{"compound": "antipolar Pbca HfO2 (211) slab in vacuum (5 cation layers)", "system": "10.0 × 5.2 × 5.0 Å cell setting, +3% equibiaxial strain, adsorbate-free", "method": "r2SCAN+rVV10", "remark": "the same calculation in HSE06 missed its lab check; the k-mesh can miss a band edge", "ionisation energy (from the bulk band edge, face with the higher vacuum level) [eV]": 7.48, "ionisation energy (from the bulk band edge, face with the lower vacuum level) [eV]": 6.77}
{"compound": "free-standing ZrO2 slab (parent phase: polar orthorhombic Pca21, orientation: (011), cation layers: 8)", "system": "polar axis ∥ c, double-sided H2O adsorption at 2 per 38 Å² per face", "method": "r2SCAN+rVV10", "remark": "not checked against measurements; it may have no barrier to the lower form; sensitive to the arrangement of H; only metastable; the k-mesh can miss a band edge", "ionisation energy (polarization's positive face) [eV]": 4.34, "ionisation energy (polarization's negative face) [eV]": 6.39, "electron affinity (polarization's positive face) [eV]": 1.05, "electron affinity (polarization's negative face) [eV]": 3.11, "computed band gap (counting any surface states) [eV]": 3.3}
{"compound": "free-standing Hf0.5Zr0.5O2 slab (parent phase: polar orthorhombic Pca21, orientation: (101), cation layers: 4)", "system": "P ∥ c, alternating Hf/Zr planes, unpassivated", "method": "HSE06 on r2SCAN+rVV10 geometries", "remark": "this method missed its lab check; the k-mesh can miss a band edge", "ionisation energy (from the bulk band edge, polarization's positive face) [eV]": 6.59, "ionisation energy (from the bulk band edge, polarization's negative face) [eV]": 7.60}